{"compound": "LuAgSi", "space_group": "P-62m", "method": "SCAN", "remark": "doubtful: it includes the strain energy of another functional's geometry", "E_f [eV per atom]": -0.59}
{"compound": "carbonyl sulphide (COS)", "space_group": "R3m, rhombohedral", "method": "HSE06+D3(BJ)", "second-order elastic constant C33 [GPa]": 26.70, "second-order elastic constant C44 [GPa]": 1.93, "Hill-averaged Poisson ratio": 0.266}
{"compound": "PtPd2Al", "space_group": "P4/mmm", "system": "on the lattice of PtPd2In", "method": "DFT (r2SCAN)", "θ_D from elastic constants [K]": 264.3}
{"compound": "Bi3 Mg4 Rb1", "space_group": "P4/mmm, tetragonal", "method": "hybrid DFT (HSE06)", "remark": "doubtful: it includes the strain energy of another functional's geometry", "E_f [eV per atom]": -0.46}
{"compound": "Mo1 N3 Y1", "space_group": "Ama2, orthorhombic", "method": "DFT (PBEsol)", "volume per atom [A^3/atom]": 14.3}
{"compound": "Ag1 S4 Zn2", "space_group": "Fd-3m, cubic", "method": "DFT (PBEsol)", "E_f [eV per atom]": -0.12}
{"compound": "C4 Nb4 Ti1", "space_group": "I4/m, tetragonal", "method": "PET-MAD-S 1.6 (machine-learned potential)", "frequency of the lowest Γ-point optical mode (negative values denote imaginary frequencies) [cm^-1]": 184.7}
{"compound": "AuC2N3", "space_group": "Cmcm", "method": "r2SCAN+D3(BJ)", "electron effective mass [m0]": 0.27}
{"compound": "Ag2 Ta1", "space_group": "P6_422, hexagonal", "method": "rev-vdW-DF2", "electronic density of states near the Fermi level (within about 0.2 eV) [states/eV per atom]": 0.622}
{"compound": "C4 O1 Ti5", "space_group": "R-3m, rhombohedral", "method": "r2SCAN+D3(BJ)", "volume per atom [A^3/atom]": 10.0}
{"compound": "Ag1 Al1 Ba1 F6", "space_group": "P312, trigonal", "method": "DFT (r2SCAN)", "electron effective mass [m0]": 0.62}
{"compound": "Al5 As1 Ga3 P7", "space_group": "R3m, rhombohedral", "system": "+1.5% biaxial strain parallel to (0001)", "method": "hybrid DFT (HSE06)", "volume per atom [A^3/atom]": 21.2}